Simulation summary

compound; space group; system; theory; remark; result; lab value
Ti4PdCu; Cmmm, orthorhombic; -; r2SCAN; -; volume 15.7 Å³ per atom; -
WFeB(210) slab; Pnma, orthorhombic; -; r2SCAN; -; work function 4.93 eV; -
V2Ni21B6; Fm-3m; no spin; r2SCAN; -; formation energy -0.27 eV per atom; -
V5Al2C3; R-3m, rhombohedral; -; r2SCAN; -; bulk modulus 200 GPa; -
ZrNb3P4; Pm-3m, cubic; without spin polarization; r2SCAN; -; formation energy -0.89 eV per atom; -
BeHgSi2P4; I-4, tetragonal; -; r2SCAN; -; volume 18.8 Å³ per atom; -
Rb3Mg2Br7; I4/mmm, tetragonal; -; r2SCAN+rVV10; -; net magnetic moment 0.00 μB per atom; -
SC16 GaAs; -; -; r2SCAN; -; "density 5.70 g/cm³; energy above competing phases 164 meV/atom; cohesive energy 3.14 eV/atom; states at Fermi level 0.00 per eV per atom"; "GaAs (F-43m): cohesive energy = 156 kcal/mol, or 3.38 eV per atom (four-coordinate structure); GaAs (cubic, F-43m): density = 5.32 g/cm³ (298 K)"
huanzalaite (MgWO4); -; element: O; r2SCAN+U; -; energy of a vacancy of O in a face 5.39 eV; -
Cr2C; Pnnm, orthorhombic; -; PBEsol; -; "shear modulus 162 GPa; Young's modulus 412 GPa"; -
CaLaGaTiO6; Pc, monoclinic; -; r2SCAN+U; -; "density 5.65 g/cm³; energy above competing phases 0 meV/atom"; -
Ta4MoC4(001) slab; I4/m, tetragonal; -; r2SCAN; on (001), C next to Mo and Ta, O to Ta; "barrier to splitting adsorbed CO in r2SCAN 0.77 eV; energy of CO's fragments side by side in r2SCAN -2.95 eV"; -
Ag2CdSiTe4; I-4; -; HSE06; -; calculated least direct gap 1.44 eV; -
V20Si4C7As; Cmm2, orthorhombic; -; r2SCAN; -; bulk modulus 240 GPa; -
ScInN2; Pmma; (100) surface; G0W0@r2SCAN, with the vacuum from r2SCAN; -; "electron affinity by G0W0 at the most stable face 3.25 eV; ionisation energy by G0W0 at the most stable face 5.12 eV"; -
YScZn(001) slab; P4/nmm, tetragonal; -; r2SCAN; on (001), next to Y; "barrier to splitting adsorbed NH3 in r2SCAN 0.73 eV; transition-state energy for splitting NH3 in r2SCAN -0.078 eV; energy of NH3's fragments side by side in r2SCAN -2.56 eV"; -